Simulation summary

## a-SiO₂ (4.1 OH/nm²), reaction O-[C3H9Si]* + WF6 → O-WF5* + [C3H9Si]F at a full inhibitor layer of (dimethylamino)trimethylsilane (bound by SiMe3(NMe2) + H* → SiC3H9* + C2H7N; 2.8 per nm²), less one molecule per cell,, 10 Pa gas pressure, 1.45 nm² cell
transition-state theory on r2SCAN+rVV10 results
remark: not checked against measurements; one patch of a glass that a learned potential made; the slab has a lower form; with estimated vibrations
log10 of the prefactor of the reaction from the adsorbed state in s⁻¹ (400 °C): 11.5
log10 of the rate constant of the reaction from the adsorbed state in s⁻¹ (400 °C): -1.0